LAK ΔSCF on r2SCAN geometries run on amorphous gallium-zinc oxide (2:1 Ga:Zn), Ga atom (with a share of the trapped electrons; neighbours O at 1.85, 1.86 and 1.93 Å; nearest metal Ga at 2.47 Å; 4.62 Å from the defect) at interstitial H (charge -1; as a hydroxyl; nearest metals Ga at 2.5 Å, Ga at 2.7 Å, Ga at 3.1 Å, Ga at 3.3 Å and Ga at 3.3 Å) (remark: not checked against measurements; a learned potential made the glass; metals trap two of the electrons; includes a lasting rearrangement of the glass; without the cell's charged background, about 0.2 eV higher per unit of positive charge) finished: core-electron binding energy shift ΔCEBE of Ga 2p from the Ga mean in the defect-free film = -0.28 eV
r2SCAN with a full core hole run on amorphous Ga-Zn oxide (Ga:Zn = 1:1), O atom (neighbours Ga at 1.86 Å (which has 4 O), Ga at 1.86 Å (4 O), Ga at 1.89 Å (4 O)), defect-free, quenched sample 1, 1 eV broadening, energy scale calibrated to ZnO's measured peak (remark: not checked against measurements; a learned potential made the glass) finished: absolute height of the 1st of 3 peaks in the oxygen K-edge absorption spectrum = 1.17 Mb, O K-edge absorption cross section at the 2nd of 3 peaks = 1.15 Mb, peak absorption cross section σ_peak at the oxygen K edge (3rd peak out of 3) = 0.42 Mb
PBE0-D3(BJ) on r2SCAN+rVV10 geometries run on La₂Si₂O₇ in non-crystalline form, one triplet O2 molecule (remark: not checked against measurements; a learned potential made the glass; the search can miss sites where the gas takes an electron or reacts; in some cells one of the path's saddles is unconfirmed, so the barrier may be too low, or a lower path may be missing, or the barrier is only a lower bound for its path) finished: permeation energy barrier ΔE_perm (top of the easiest pathway through the glass, with the free gas as zero), median value for 5 cells = 2.17 eV, migration barrier from the lowest-energy site to the highest saddle point on the most favorable path through the glass, median across 5 simulation cells = 1.80 eV
r²SCAN run on zinc and titanium co-doped AlN, hexagonal BN-like polymorph with planarity enforced, 16.7% and 16.7% of cation sites respectively, clamped to the wurtzite phase's (0001) plane at +2% biaxial strain, one quasi-random Al32Zn8Ti8N48 cell (remark: not checked against measurements) finished: a lattice parameter = 3.231 Å, cell length c = 4.418 Å
HSE06 run on hafnium oxide HfO₂ (#29), Si–H defect pair (Si_{Hf}–Hᵢ), charge 0, spin 1/2, about C1 symmetry, nucleus: O with 1 Si at 1.66 Å and 2 Hf at 2.10 to 2.26 Å, 1.66 Å from the atom with the most spin (remark: this charge is never the stable one; the electron may be partly the host's own) finished: a_iso(¹⁷O) = -38.5 MHz, ¹⁷O anisotropic hfi parameter (A∥ − a)/2 = -8.93 MHz, spin density integrated over the atom's Voronoi cell = 0.052 electrons, atomic s spin population ρ_s (PAW sphere) = 0.004 electrons, site-projected net spin of p character (PAW sphere) = 0.039 electrons
G0W0@ωB97X-D3(BJ)//ωB97X-D3(BJ) run on gaseous SeO2(OH)2, name: dihydroxodioxoselenium finished: binding energy of occupied level 7 counted down from the HOMO, degenerate levels counted once = 16.4 eV, binding energy of occupied level 8 counted down from the HOMO, degenerate levels counted once = 17.1 eV, binding energy of occupied level 9 counted down from the HOMO, degenerate levels counted once = 18.1 eV, binding energy of occupied level 10 counted down from the HOMO, degenerate levels counted once = 19.9 eV
optB88-vdW//rev-vdW-DF2 run on SiH₃CH₃* → SiH₂CH₃* + H* on Cl-precovered, Si-terminated TaSi₂(101̄2) (9.2 Cl/nm²), 1.53 nm² cell (remark: the same calculation in rev-vdW-DF2 missed its lab check on clean surfaces' barriers; the surface itself rearranges; the layer has a lower arrangement that the search missed; the layer rearranges into a higher form than its reference, and a lower one may exist; may include a further rebuilding of the surface; the layer is metastable) finished: reaction barrier measured from the adsorbed reactant = 1.09 eV
rev-vdW-DF2 run on interstitial hydrogen impurity just beneath the (100) face of molybdenum, the most weakly bound atom of an adsorbed layer of 10.1 H atoms/nm² (8 per cell), with the others left on the surface, most stable site 2.15 to 4.3 Å deep finished: lowest of the three H normal-mode frequencies in a rigid host = 1026 cm-1, ν_mid(H) (middle of 3 modes, fixed host) = 1399 cm-1, H local vibrational mode (LVM) frequency, highest of three, host frozen = 1567 cm-1
r²SCAN run on gallium nitride GaN (#186), ordered alloy with Al on 1 of 8 Ga sites, wurtzite structure, neutral Ga7AlN8 cell of symmetry P3m1, in tension along [0001], other stresses relaxed finished: true stress σ at a tensile strain of 13.4% = 35.4 GPa, true stress σ at a tensile strain of 15% = 34.6 GPa, true stress σ at a tensile strain of 17.5% = 23.9 GPa
r2SCAN+rVV10 run on bare Ge(111), with adatoms and rest atoms (2×2), etch step CH2F2(g) → CH2F (on 1 Ge) + F (on 1 Ge) (CH2F2 breaking its C-F bond), 1.66 nm² cell (remark: its k-points omit Γ, so the gap may be too wide) finished: E_HOMO − E_vac of the slab before reaction = -4.79 eV, position of the slab's lowest empty level prior to reaction, with the vacuum level set to zero = -4.20 eV
r²SCAN run on Al (Fm-3m), Y on Al's site finished: local magnetic moment on Y = 0 μ_B, V_rel = 18.2 Å³, shortest Y-Al interatomic distance = 2.93 Å
rev-vdW-DF2 run on cyclo[C(CH3)(Si)CHCHCHCH] adsorbed on Si-terminated HfSi(210) (axes b < c < a) (remark: some starts fell apart, so it may be short-lived) finished: Bader net charge Q_ads = -0.55 e, work function shift on adsorption at 1 adsorbate per 1.07 nm² = -0.44 eV, highest harmonic wavenumber of the adsorbate = 3133 cm-1
ωB97M-V/C-PCM//B3LYP-D4 run on Si–O bond cleavage in Si(OSiH₃)(OH)₂-OH (a cluster model of SiO₂) by H₂PO₄⁻ in aqueous solution, 3 further explicit waters, etchant at 1 mol/L, an alternative to the lowest path found, associative path (remark: this method missed its lab check) finished: maximum Gibbs energy rise from the reactants or any minimum to a later transition state at 25 °C = 40.6 kJ/mol
LAK on r2SCAN geometries run on am-Ga₂O₃, O atom (bonded to 3 Ga; 3.62 Å from the defect) at an O vacancy (charge +2; the missing O was bonded to 3 Ga; nearest metals Ga at 2.3 Å, Ga at 2.3 Å, Ga at 2.5 Å, Ga at 3.1 Å and Ga at 3.1 Å) (remark: such values missed their lab check; a learned potential made the glass) finished: ¹⁷O quadrupolar coupling constant C_Q = 3.25 MHz
r²SCAN run on amorphous In-Ga-Zn-O (In:Ga:Zn = 2:1:3), Zn atom (bonded to 3 O and 1 H; to 4 O without the defect; 1.67 Å from the defect) at an O vacancy holding two H (charge +2; as one H on metal and a hydroxyl; the missing O was bonded to 1 Ga and 3 Zn; nearest metals Zn at 1.9 Å, Zn at 2.0 Å, Zn at 2.3 Å, Ga at 3.1 Å and Zn at 3.4 Å) (remark: not checked against measurements; a learned potential made the glass; without the cell's charged background, about 0.2 eV higher per unit of positive charge; with the core hole its sign may differ) finished: ΔE_B(Zn 1s, initial state) with respect to the pristine-film Zn average = 0.44 eV, initial-state ΔBE(Zn 1s) vs. the same atom without the defect = 0.51 eV
harmonic transition-state theory on optB88-vdW//rev-vdW-DF2 run on reaction ScCp3* → ScCp2* + (Cp)* on Sc/Si-terminated ScSi(010) (axes c < a < b) (remark: the same calculation in rev-vdW-DF2 missed its lab check on barriers; an adsorbate's ring lies on the surface, and has nearly left its metal; only an estimate, as no saddle converged) finished: 200 °C forward rate constant, log10(k/s⁻¹) = 12.8, 300 °C forward rate constant, log10(k/s⁻¹) = 12.9, 400 °C forward rate constant, log10(k/s⁻¹) = 12.9
r2SCAN molecular dynamics run on Cl:Si₀.₅Ge₀.₅(100)-2×1 with one terminal Cl on each of the two atoms of every dimer, recoil ejection of SiCl from the surface, kick along the outward normal to the group SiCl as a whole, which has 2 Si-Si and 1 Si-Ge bonds to the surface and whose Si lies 2.10 Å below the highest atom, 1.22 nm² cell at 0 K, one trajectory after a recoil of 8.721 eV finished: normal translational energy of SiCl at t = 10.03 fs = 7.80 eV, normal translational energy of SiCl at t = 21 fs = 5.80 eV, normal translational energy of SiCl at t = 35.45 fs = 3.52 eV, normal translational energy of SiCl at t = 53.68 fs = 2.36 eV, normal translational energy of SiCl at t = 72.28 fs = 1.79 eV, normal translational energy of SiCl at t = 94.2 fs = 1.36 eV
BEEF-vdW on rev-vdW-DF2 geometries run on clean (100) facet of TiN, ordered monolayer of the alkyne C8H6 (R-C≡CH → RCC* + ½ H2, R = phenyl) (remark: not checked against measurements; a small difference, which magnifies errors) finished: ΔE_rxn per additional molecule for a coverage change from 3.20 to 3.74 nm⁻² (exothermic if negative) = -0.5 eV, ΔE_rxn per additional molecule for a coverage change from 3.74 to 4.48 nm⁻² (exothermic if negative) = -0.8 eV
HSE06 (partly with r2SCAN force constants) + T-matrix run on C (#227), substitutional W dopant (W_{C}), charge -1, 1 unpaired electron (remark: not checked against measurements; leaves out scattering by the defect's spin or reorientation; rough, as its electronic state depends on the k-points; the force constants are rough) finished: lowest-lying phonon scattering resonance frequency, phase-shift derived, sharp or broad = 4.0 THz
PBEsol on rescaled r2SCAN geometries (VASP) run on Al3Sc (Pm-3m), Mg on Sc's site at the antiphase boundary on (111), with a shift of 1/2[1-10], relative to its site in the bulk (remark: not checked against measurements; the reference site may not be converged) finished: relative energy of the site adjacent to 11 Al and 1 Sc atoms at a distance of 1.2 Å from the middle of the fault = -0.485 eV, site energy at 3.5 Å from the fault center with 12 Al neighbors = -0.174 eV
LDA + Landauer transport run on Mn substituting for Al at the Σ7 (321)[-111] symmetric tilt grain boundary in CsCl-type RuAl, 1.0 solute atoms per nm² (remark: the same calculation in r2SCAN missed its lab check on pure metals' clean boundaries; the solute hardly binds there; the solute's site lies off the boundary plane; what a magnetic solute adds depends strongly on the functional; may not be converged) finished: spin-up areal resistance = 2.50 fΩ m², RA of the spin-down channel alone = 2.42 fΩ m²
r2SCAN ΔSCF on r2SCAN+rVV10 geometries run on amorphous SiO2 with 2.1 OSiMe3 and 2.1 OH per nm², O atom (in C5H10O2; bonded to H and C; donating an H bond to O) of reacted tBuCOOH (turned into C6H13O2 (with CH3 from the slab, on Si)), coverage 0.69 per nm² (remark: its lab check passed, but had no case like this; one small patch, and a learned potential made the glass; the surface is metastable, as it has a lower form; other products may be lower) finished: O 1s core-level binding energy (CLBE, from the surface's pre-adsorption vacuum level, aligned to one measured peak) = 537.10 eV, ΔBE(O 1s) vs. the substrate peak = -0.48 eV, O 1s core-level shift excluding final-state screening, relative to the same line of the substrate = -0.76 eV, O 1s XPS shift due to final-state effects, measured from the substrate's own peak = 0.28 eV
HSE06 ΔSCF on r2SCAN geometries run on am-In₂O₃, O atom (neighbours In at 2.13 Å (which has 5 O), In at 2.16 Å (5 O), In at 2.18 Å (6 O), In at 2.28 Å (5 O); 2.53 Å from the defect) at an O vacancy holding one H (charge +1; as H on metal; the missing O was bonded to 4 In; nearest metals In at 2.0 Å, In at 2.1 Å, In at 2.2 Å, In at 2.9 Å and In at 3.5 Å) (remark: not checked against measurements; a learned potential made the glass; without the cell's charged background, about 0.2 eV higher per unit of positive charge) finished: core-electron binding energy shift ΔCEBE of O 1s from the O mean in the defect-free film = 0.32 eV
LAK on r2SCAN geometries run on amorphous In-Ga-Zn-O (In:Ga:Zn = 2:3:1), O atom (bonded to 1 In and 2 Ga; 2.86 Å from the defect) at an O vacancy (charge +2; the missing O was bonded to 2 In and 2 Ga; nearest metals Ga at 2.2 Å, In at 2.4 Å, In at 2.5 Å, Ga at 3.0 Å and Ga at 3.3 Å) (remark: such values missed their lab check; a learned potential made the glass) finished: ¹⁷O quadrupolar coupling constant C_Q = 5.30 MHz
HSE06 run on rutile GeO₂ (#136), Au atom occupying a Ge lattice site (Au_{Ge}), net spin 1 μB at charge 0 and 2 μB at charge -1 (remark: such barriers missed their lab check, and real ones can be far lower) finished: classical electron capture barrier at charge 0 from the configuration coordinate diagram = 0.00 eV, Marcus activation energy for electron capture by the defect in charge state 0 = 0.00 eV, Marcus barrier height for hole trapping at the defect with charge -1 = 0.48 eV
HSE06 run on zinc-blende AlP (F-43m), Pd on Al's site, with the pure elements as reservoirs (remark: a hybrid suits this metal reservoir poorly; not checked against measurements) finished: defect formation energy with E_F halfway between the VBM and CBM = 2.80 eV, stable charge state q at midgap E_F = -1 e, E_f(q = +1, E_F = E_VBM) = 2.33 eV, E_f(q = 0, E_F = E_VBM) = 2.87 eV, E_f(q = -1, E_F = E_VBM) = 3.95 eV, E_f(q = -2, E_F = E_VBM) = 5.93 eV
LAK with a full core hole on r2SCAN geometries run on amorphous In-Ga-Zn-O (In:Ga:Zn = 1:3:6), O atom (neighbours Ga at 1.86 Å (which has 5 O), Zn at 1.87 Å (4 O), Zn at 1.91 Å (4 O); 2.98 Å from the defect) at an O vacancy (charge +2; the missing O was bonded to 1 Ga and 3 Zn; nearest metals Zn at 1.7 Å, Ga at 2.3 Å, Ga at 2.6 Å, Zn at 2.8 Å and Zn at 2.8 Å) (remark: such values missed their lab check; a learned potential made the glass; includes a lasting rearrangement of the glass) finished: O K-edge absorption onset shift relative to the same atom without the defect = -0.53 eV, O K-edge absorption centroid shift relative to the same atom without the defect = 0.26 eV
LAK on r2SCAN geometries run on amorphous In-Ga-Zn oxide (In:Ga:Zn = 4:1:1), Ga atom (bonded to 4 O; 3.28 Å from the defect) at interstitial H (charge -1; as a hydroxyl; nearest metals In at 2.6 Å, In at 2.7 Å, In at 2.8 Å, Zn at 3.2 Å and In at 3.2 Å) (remark: such values missed their lab check; a learned potential made the glass; it may ionize in a larger cell; metals trap two of the electrons, and in HSE06 such forms are almost never as stable as charge +1) finished: ⁷¹Ga QCC (C_Q) = -14.5 MHz
r2SCAN on HSE06 geometries run on alpha-Al₂O₃, C–Ca defect pair (C_{O}–Ca_{Al}), charge 0, spin 1/2, about C1 symmetry (remark: this charge is never the stable one) finished: summed spin population Σρ(Al) = 0.10 electrons, summed spin population Σρ(C) = 0.63 electrons, summed spin population Σρ(Ca) = 0.01 electrons, summed spin population Σρ(O) = 0.27 electrons
r2SCAN on HSE06 geometries run on tetragonal SrTiO3 (I4/mcm), Os on Ti's site, charge 0, spin 1, about C1 symmetry, nucleus: O with 1 Os at 1.93 Å, 1 Ti at 2.04 Å and 2 Sr at 2.68 Å, 1.93 Å from the atom with the most spin (remark: some of the distortion may be the host's own) finished: ¹⁷O quadrupole coupling constant = -3.21 MHz, spin density integrated over the atom's Voronoi cell = 0.183 electrons
HSE06 run on hafnon (HfSiO₄), Co atom occupying a Hf lattice site (Co_{Hf}), charge -3, spin 1, about C2v symmetry, nucleus: O with 1 Si at 1.59 Å, 1 Hf at 2.11 Å and 1 Co at 2.27 Å, 2.27 Å from the atom with the most spin, mean of 2 alike finished: a_iso(¹⁷O) = -11.1 MHz, ¹⁷O anisotropic hfi parameter (A∥ − a)/2 = -1.26 MHz, ¹⁷O quadrupole coupling constant = -2.82 MHz, η_Q = 0.44, spin density integrated over the atom's Voronoi cell = 0.010 electrons, atomic s spin population ρ_s (PAW sphere) = 0.002 electrons
HSE06 on r2SCAN geometries run on amorphous indium-zinc oxide (1:3 In:Zn), Zn atom (bonded to 4 O; 3.70 Å from the defect) at an O vacancy holding one H (charge +1; as H on metal; the missing O was bonded to 1 In and 3 Zn; nearest metals Zn at 2.0 Å, Zn at 2.1 Å, In at 2.4 Å, Zn at 2.8 Å and Zn at 3.4 Å) (remark: such values missed their lab check; a learned potential made the glass) finished: ⁶⁷Zn quadrupolar coupling constant C_Q = 12.8 MHz